{"formula": "clean hexagonal La2O3(0001)", "case": "band of the torsion of CH3 bonded to N (mixed with the skeletal bend at N bonded to two C and two La; one mode per cell) at the reacting site after the step SiMe3(NMe2) → SiMe3* + NMe2*, A_cell = 1.2 nm²", "xc": "rev-vdW-DF2", "remark": "such values missed their lab check in r2SCAN+rVV10; the product may have lower forms; less sure, as it couples to atoms that were held", "harmonic vibrational frequency [cm⁻¹]": 292}
{"formula": "indium gallium zinc oxide", "sg": "P2/m", "case": "gallium-on-zinc antisite adjacent to an oxygen self-interstitial, cation-ordered cell, M = 1 μB at charge 0, M = 0 μB at charge -1", "xc": "DD-r2SCAN", "remark": "one charge is never the lowest (negative U)", "configuration coordinate displacement ΔQ for the 0/-1 transition [amu^½ Å]": 4.14, "maximum ionic displacement between the 0 and -1 charge states [Å]": 0.28}
{"formula": "4H-polytype SiC(000-1) with a single H on each top C atom, after it has adsorbed 4.1 HCl per nm²", "case": "A = 0.98 nm² per surface cell", "xc": "r2SCAN+rVV10", "remark": "a rebuilt layer, which a real surface needn't reach; from a provisional projection; on the hexagonally stacked one of this polytype's two terraces", "pre-modification mean ICOHP of the back bonds to C that survive, at surface Si that becomes bonded to 1 added Cl [eV]": -7.27, "mean ICOHP of the intact Si–C back bonds after modification, for surface Si bonded to 1 added Cl [eV]": -7.32}
{"formula": "Ta–N bond scission by HF(aq) in the TaO(OH)2-NHTaO(OH)2 cluster model of an oxidized Ta nitride surface", "case": "extra explicit waters: 3, etchant: 1 M, path: new group binds to the metal first", "xc": "PBE0-D3(BJ)/SMD//B3LYP-D4", "remark": "this method missed its lab check; the change with temperature is unreliable; the metal has fewer neighbors than in many solids, so may react far more easily than its film; the metal may hold too few waters; ωB97M-V's barriers on metals are below measured ones; forms with a further bridge, which can be much lower, were left out", "decadic logarithm of the Eyring–Polanyi rate per bond in s⁻¹ at 80 °C with etchant at 1 mol dm⁻³": 6.0}
{"formula": "the gas-phase oxygen transfer Rh(C2H4)2(acac) + N2O → RhO(C2H4)2(acac) + N2", "case": "acac: acetylacetonate", "xc": "ωB97M-V//ωB97X-D3(BJ)", "Eckart-barrier tunnelling transmission coefficient at 100 °C for the highest saddle point along the triplet reaction path": 1.2, "Eckart-barrier tunnelling transmission coefficient at 200 °C for the highest saddle point along the triplet reaction path": 1.1, "Eckart-barrier tunnelling transmission coefficient at 300 °C for the highest saddle point along the triplet reaction path": 1.1, "Eckart-barrier tunnelling transmission coefficient at 400 °C for the highest saddle point along the triplet reaction path": 1.1}
{"formula": "densified amorphous SiO2", "case": "reaction Si-O + NH3 → Si-NH2 + H-O of one molecule with one Si-O bond, at one 1.61 Å bond picked as typical, with the attacked Si bonded to 4 O, and the leaving O to 2 Si at an angle of 148° to the bond", "xc": "rev-vdW-DF2 on r2SCAN+rVV10 geometries", "remark": "the same calculation in r2SCAN+rVV10 missed its lab check on reaction energies; the glass is a bond-switching model; other bonds change too", "reaction energy ΔE referenced to the isolated molecule and the bare glass, negative if favorable [eV]": 1.26}
{"formula": "bare β-Si3N4(0001)", "case": "surface Si atom (bonded to 3 N, and to N of the adsorbate; 0.2 Å below the adsorbate-free surface's top heavy atom; one of 2 alike) beside reacted HfCp(NMe2)3 (split into C11H22HfN3 (on N and Si) and H (on N)), coverage 0.67 per nm²", "xc": "r2SCAN on r2SCAN+rVV10 geometries", "remark": "the surface is metastable, as it has a lower form; other products may be lower", "ground-state q_Bader(Si) [e]": 3.04, "net Bader charge of the core-ionized silicon atom, core-hole charge included [e]": 2.92, "initial-state Si 2p3/2 CLS range over like atoms (max − min) [eV]": 0.09}
{"formula": "oxygen vacancy (V_O) in the vicinity of the Al2SiO5/GaN(0001) interface", "case": "interface 1 between GaN (Ga face, (0001)) and amorphous Al2SiO5, 2.6 Å into the Al2SiO5, 2 Si nearest neighbours", "xc": "r²SCAN", "remark": "one site in one model; a metastable level in HSE06; a nearby site is lower; a lower state of another sort isn't counted; not converged with the cell's size; the same calculation in HSE06 missed its lab check", "Et − Ev (+1/0), GaN [eV]": 1.61}
{"formula": "hydroxylated rutile SnO2(110) with 4.7 terminal OH and 4.7 μ-OH per nm²", "case": "reaction O-H* + SnMe4 → O-SnMe3* + CH4 (first ligand exchange), lateral cell area of 1.29 nm²", "xc": "r2SCAN+rVV10", "remark": "sensitive to the slab's thickness", "Bader charge on the reacting O atom in the transition state [e]": -1.27, "Bader charge on the reacting H atom in the transition state [e]": 0.44, "Bader charge on the reacting Sn atom in the transition state [e]": 1.66, "Bader charge on the reacting C atom in the transition state [e]": -0.65}
{"formula": "hafnon (hafnium(IV) silicate)", "case": "silicon-site boron adjacent to a missing oxygen atom, charge 0, spin 1/2, about Cs symmetry, nucleus: O with 1 B at 1.39 Å and 2 Hf at 2.25 Å, 4.42 Å from the atom with the most spin", "xc": "DD-PBE0 on HSE06 geometries", "isotropic ¹⁷O hyperfine constant A_iso [MHz]": -7.56, "¹⁷O dipolar hyperfine coupling T (A∥ = a_iso + 2T) [MHz]": -3.36, "oxygen-17 quadrupole coupling constant (QCC) [MHz]": 5.38, "N↑ − N↓ in the atom's Voronoi cell [electrons]": 0.041}
{"formula": "bare Co(0001)", "case": "reaction Ti(NMe2)3* → Ti(NMe2)2* + NMe2* (further dissociation; following Ti(NMe2)4 → Ti(NMe2)3* + NMe2*; the grafted Ti is bonded to three Co of the surface), 0.84 nm² cell", "xc": "transition-state theory on RPBE//r2SCAN+rVV10", "remark": "not checked against measurements", "log10 of k in 1/s for the activated step at a temperature of 100 °C": -9.8, "log10 of k in 1/s for the activated step at a temperature of 200 °C": -5.2, "log10 of k in 1/s for the activated step at a temperature of 300 °C": -2.1, "log10 of k in 1/s for the activated step at a temperature of 400 °C": 0.0}
{"formula": "reaction Rh(EtCp)(chd)* → Rh(chd)* + (EtCp)* on Rh(111) precovered with 10.2 H per nm²", "case": "1.57 nm² cell, chd: 1,3-cyclohexadiene", "xc": "RPBE//rev-vdW-DF2", "remark": "any barrier to entering the layer is left out; DFT didn't follow the whole path; the saddle is mainly another motion than the bond's breaking", "transition-state energy referenced to the vapour-phase reactant [eV]": 1.67}